1. CaIrInSn (Amm2): DFT (r2SCAN) R(450 nm) 43 %, R(550 nm) 45 %, R(633 nm) 50 %, R(650 nm) 51 %
2. CaMg$_9$Au$_3$ (C2/m): DFT (r2SCAN) R(450 nm) 70 %, R(550 nm) 75 %, R(633 nm) 77 %, R(650 nm) 77 %
3. Mg$_2$Pd$_4$Al$_3$ (C2/m): DFT (r2SCAN) R(450 nm) 45 %, R(550 nm) 54 %, R(633 nm) 72 %, R(650 nm) 74 %
4. Ta$_3$CoAl$_2$C (Fd$\bar{3}$m): DFT (r2SCAN) R(450 nm) 49 %, R(550 nm) 53 %, R(633 nm) 56 %, R(650 nm) 56 %